r2SCAN predicts that AuCuO (P2₁/m) has a volume per atom of 15.1 Å^3/atom.
PET-OMAD-S (machine-learned potential) predicts that Mg₄IrPtAl₂ (P6̄m2) (at 2 GPa) has a volume per atom of 17.1 Å^3/atom.
PBEsol predicts that Zr₈Mo (I4/mmm) has a volume per atom of 21.1 Å^3/atom.
HSE12s+SOC gives Sr2Ag2PSb (P-6m2) a volume per atom of 26.2 Å^3/atom.
PBEsol gives CoPdSi2 (P21) a volume per atom of 12.2 Å^3/atom.
r2SCAN predicts that CaBeSe₂ (I4̄2d) has a volume per atom of 22.2 Å^3/atom.
HSE06 gives zinc-blende SiGe a volume per atom of 21.4 Å^3/atom.
MACE-MPA-0 (machine-learned potential) gives BaTa₄O₆ (P4/mmm) a volume per atom of 13.5 Å^3/atom.
PET-OMat-S (machine-learned potential) predicts that Co₂Mo₂Si₃Ge (P4mm) has a volume per atom of 12.9 Å^3/atom.
PET-OMat-S (machine-learned potential) predicts that Ta2Ni5Pd5 (Pmmm) has a volume per atom of 13.8 Å^3/atom.
rev-vdW-DF2 gives Hf₃S₅Te (P31m) a volume per atom of 23.9 Å^3/atom.
r2SCAN+rVV10 gives MnGa2Al6 (P-62m) (+2% uniaxial strain along [0001]) a volume per atom of 15.5 Å^3/atom.
SOGGA predicts that Cr₂WCo₅ (Cmmm) has a volume per atom of 10.8 Å^3/atom.
r2SCAN predicts that PbZn₂S₃ (P3m1) has a volume per atom of 23.7 Å^3/atom.
r2SCAN predicts that GeSi₄C (Imm2) (+2.4% uniaxial strain along [010]) has a volume per atom of 17.2 Å^3/atom.
PET-MAD-S 1.6 (machine-learned potential) predicts that Li₇Al (P1̄) has a volume per atom of 18.5 Å^3/atom.